With r2SCAN, we obtain for Cu7Ag (Cmmm) an average QTAIM atomic volume of Cu of 11.8 Å³ and an average QTAIM atomic volume of Ag of 15.2 Å³.
With r2SCAN, we obtain for Y3Ir2Ga (P4/mmm) an average QTAIM atomic volume of Y of 14.7 Å³, an average QTAIM atomic volume of Ir of 27.6 Å³ and an average QTAIM atomic volume of Ga of 26.1 Å³.
Calculations on BaGaAs (C2/m) with r2SCAN+rVV10 yield an average QTAIM atomic volume of Ba of 28.1 Å³, an average QTAIM atomic volume of Ga of 22.5 Å³ and an average QTAIM atomic volume of As of 34.1 Å³.
With r2SCAN, we obtain for NbMnGe (Pnma) an average QTAIM atomic volume of Nb of 15.1 Å³, an average QTAIM atomic volume of Mn of 12.3 Å³ and an average QTAIM atomic volume of Ge of 17.7 Å³.
With r2SCAN, we obtain for ScPdCuAl (F-43m) an average QTAIM atomic volume of Sc of 10.1 Å³, an average QTAIM atomic volume of Pd of 23.4 Å³, an average QTAIM atomic volume of Cu of 17.1 Å³ and an average QTAIM atomic volume of Al of 10.9 Å³.
With r2SCAN+rVV10, we obtain for C12H7BrCl2O3S (P-1) an average QTAIM atomic volume of C of 10.4 Å³, an average QTAIM atomic volume of H of 6.2 Å³, an average QTAIM atomic volume of O of 16.9 Å³, an average QTAIM atomic volume of S of 5.6 Å³, an average QTAIM atomic volume of Br of 37.0 Å³ and an average QTAIM atomic volume of Cl of 29.6 Å³.
Calculations on SrAg5Ge2 (Immm) with r2SCAN yield an average QTAIM atomic volume of Sr of 19.9 Å³, an average QTAIM atomic volume of Ag of 20.8 Å³ and an average QTAIM atomic volume of Ge of 20.4 Å³.
Calculations on Sc3Rh2Ag (P4/mmm) with r2SCAN yield an average QTAIM atomic volume of Sc of 10.8 Å³, an average QTAIM atomic volume of Rh of 24.2 Å³ and an average QTAIM atomic volume of Ag of 25.4 Å³.
With r2SCAN, we obtain for Zr3Ni7As4 (C2/m) an average QTAIM atomic volume of Zr of 13.3 Å³, an average QTAIM atomic volume of Ni of 12.2 Å³ and an average QTAIM atomic volume of As of 17.3 Å³.
Calculations on Sr2Pd4InSn (P-3m1) with r2SCAN yield an average QTAIM atomic volume of Sr of 20.4 Å³, an average QTAIM atomic volume of Pd of 24.9 Å³, an average QTAIM atomic volume of In of 24.2 Å³ and an average QTAIM atomic volume of Sn of 26.6 Å³.
With r2SCAN, we obtain for Pb2HgNpO8 (Cmmm) an average QTAIM atomic volume of Pb of 14.4 Å³, an average QTAIM atomic volume of Hg of 18.1 Å³, an average QTAIM atomic volume of Np of 14.0 Å³ and an average QTAIM atomic volume of O of 14.2 Å³.
With r2SCAN+rVV10, we obtain for CsPCl6 (R-3m) an average QTAIM atomic volume of Cs of 38.9 Å³, an average QTAIM atomic volume of P of 6.9 Å³ and an average QTAIM atomic volume of Cl of 29.2 Å³.
Calculations on PtCu15Zn4 (P4/mmm) with r2SCAN yield an average QTAIM atomic volume of Pt of 17.6 Å³, an average QTAIM atomic volume of Cu of 11.8 Å³ and an average QTAIM atomic volume of Zn of 11.7 Å³.
Calculations on BaY2S4 (Pnma) with r2SCAN+rVV10 yield an average QTAIM atomic volume of Ba of 25.6 Å³, an average QTAIM atomic volume of Y of 14.5 Å³ and an average QTAIM atomic volume of S of 30.9 Å³.
With r2SCAN, we obtain for Sc6As2P3Se (C2/m) an average QTAIM atomic volume of Sc of 10.8 Å³, an average QTAIM atomic volume of As of 29.4 Å³, an average QTAIM atomic volume of P of 27.7 Å³ and an average QTAIM atomic volume of Se of 28.5 Å³.
With r2SCAN, we obtain for V4PtGa (Cmc21) an average QTAIM atomic volume of V of 11.7 Å³, an average QTAIM atomic volume of Pt of 20.6 Å³ and an average QTAIM atomic volume of Ga of 14.9 Å³.
With r2SCAN+rVV10, we obtain for Cs2Ac2PaSe6 (C2/m) an average QTAIM atomic volume of Cs of 40.2 Å³, an average QTAIM atomic volume of Ac of 26.3 Å³, an average QTAIM atomic volume of Pa of 21.8 Å³ and an average QTAIM atomic volume of Se of 41.9 Å³.
Calculations on Ba3CrN3 (P63/m) with r2SCAN yield an average QTAIM atomic volume of Ba of 29.5 Å³, an average QTAIM atomic volume of Cr of 14.6 Å³ and an average QTAIM atomic volume of N of 18.3 Å³.
Calculations on CuZn2Ga8 (C2/m) with r2SCAN yield an average QTAIM atomic volume of Cu of 13.9 Å³, an average QTAIM atomic volume of Zn of 15.6 Å³ and an average QTAIM atomic volume of Ga of 18.5 Å³.
Calculations on RbYMgBr6 (P-31c) with r2SCAN+rVV10 yield an average QTAIM atomic volume of Rb of 29.6 Å³, an average QTAIM atomic volume of Y of 14.7 Å³, an average QTAIM atomic volume of Mg of 6.0 Å³ and an average QTAIM atomic volume of Br of 42.3 Å³.
With r2SCAN, we obtain for Sn2O(PO4)2 (Pnma) an average QTAIM atomic volume of Sn of 9.9 Å³, an average QTAIM atomic volume of P of 2.8 Å³ and an average QTAIM atomic volume of O of 16.6 Å³.
With r2SCAN, we obtain for Ni2Cu3Al3 (P-1) an average QTAIM atomic volume of Ni of 16.4 Å³, an average QTAIM atomic volume of Cu of 14.6 Å³ and an average QTAIM atomic volume of Al of 6.5 Å³.
With r2SCAN, we obtain for PdPt2Sn6 (P-3m1) an average QTAIM atomic volume of Pd of 21.0 Å³, an average QTAIM atomic volume of Pt of 24.8 Å³ and an average QTAIM atomic volume of Sn of 22.2 Å³.
Calculations on La5Ir2Au (I4/mcm) with r2SCAN yield an average QTAIM atomic volume of La of 25.4 Å³, an average QTAIM atomic volume of Ir of 29.9 Å³ and an average QTAIM atomic volume of Au of 38.4 Å³.
Calculations on Ba8RhPd5 (I-4) with r2SCAN yield an average QTAIM atomic volume of Ba of 29.5 Å³, an average QTAIM atomic volume of Rh of 37.8 Å³ and an average QTAIM atomic volume of Pd of 37.9 Å³.
With r2SCAN, we obtain for Na2PuS3 (C2/m) an average QTAIM atomic volume of Na of 9.4 Å³, an average QTAIM atomic volume of Pu of 18.8 Å³ and an average QTAIM atomic volume of S of 33.4 Å³.
Calculations on LaPtAuAl5 (Imm2) with r2SCAN yield an average QTAIM atomic volume of La of 22.7 Å³, an average QTAIM atomic volume of Pt of 37.5 Å³, an average QTAIM atomic volume of Au of 35.6 Å³ and an average QTAIM atomic volume of Al of 11.1 Å³.
With r2SCAN, we obtain for SrZn(CN2)2 (Cmcm) an average QTAIM atomic volume of Sr of 17.5 Å³, an average QTAIM atomic volume of Zn of 11.6 Å³, an average QTAIM atomic volume of C of 7.1 Å³ and an average QTAIM atomic volume of N of 17.7 Å³.
With r2SCAN, we obtain for Ti(CO3)2 (titanium(IV) carbonate) (P21/c) an average QTAIM atomic volume of Ti of 6.8 Å³, an average QTAIM atomic volume of C of 3.0 Å³ and an average QTAIM atomic volume of O of 15.1 Å³.
With r2SCAN+rVV10, we obtain for C12H8MnN6O5 (P-1) an average QTAIM atomic volume of Mn of 10.2 Å³, an average QTAIM atomic volume of C of 8.5 Å³, an average QTAIM atomic volume of O of 15.8 Å³, an average QTAIM atomic volume of N of 13.4 Å³ and an average QTAIM atomic volume of H of 4.2 Å³.
With r2SCAN, we obtain for Y4TlIn3 (P4/mmm) an average QTAIM atomic volume of Y of 18.6 Å³, an average QTAIM atomic volume of Tl of 35.1 Å³ and an average QTAIM atomic volume of In of 34.5 Å³.
With r2SCAN, we obtain for LaCu2Zn (R3m) an average QTAIM atomic volume of La of 24.8 Å³, an average QTAIM atomic volume of Cu of 17.3 Å³ and an average QTAIM atomic volume of Zn of 18.4 Å³.